Simulation summary

r2SCAN meta-GGA run on interstitial N2 molecule in a-InGaO with In:Ga = 3:1, 0 charge state, N2 molecule, neither N coordinated to a metal cation (remark: a learned potential made the glass) finished: distance between the two bonded nitrogen atoms = 1.094 Å, highest harmonic wavenumber of the defect with the host atoms frozen = 2383 cm^-1, mean q_Bader of that N = -0.05 e